HfB2 in P6/mmm, solute Li atoms, chemical-potential range limited by precipitation of the pure elements or by vacancies forming spontaneously, without other compounds as competing phases; RPBE on r2SCAN geometries (remark: the same calculation in r2SCAN missed its lab check; may not be converged with the cell's size; this route is in doubt); activation energy for Hf-vacancy-mediated diffusion at equilibrium under Hf-rich conditions, referenced to the most stable site 9.55 eV; Q (V_Hf mechanism, equilibrium, B-rich, from the most stable site) 6.61 eV